Calculated properties

Calculations on trigonal NiPd₃InSn (space group No. 156) with RPA@r2SCAN yield an E_f of -0.4 eV per atom. With r²SCAN, we obtain for tetragonal Pt₄S (space group No. 114) (P = 2.5 GPa) a volume change of -1.273 %. Calculations on triclinic C₂₀H₁₀N₂ (space group No. 2) with r2SCAN+D3(BJ) yield an orientationally averaged effective hole mass (harmonic average) of 3.003 m0. With HSE06, we obtain for trigonal Rh₂Cu₇ (space group No. 162) a mean density of states in a window of roughly ±0.2 eV centred on E_F of 0.262 states/eV per atom.